Computed values

compound	symmetry	case	method	vacuum work function [eV]
hexagonal titanium nickel gallium nitride Ti$_{4}$NiGaN$_{2}$	P$\bar{6}$m2	(11$\bar{2}$0) slab, 7.4 Å film	HSE	3.2
monoclinic intermetallic CoCu$_{3}$Sn$_{6}$	P2$_{1}$/c	(001) slab, 4.6 Å film	GGA-PBEsol	4.3
intermetallic TiNb	-	film, in (110) orientation,, about 10 Å thick, with Ga for the outermost Nb	DFT-LDA	4.0
hexagonal intermetallic IrCu$_{3}$	P6$_{3}$/mmc	(10$\bar{1}$0) slab, 9.0 Å film	HSE	4.7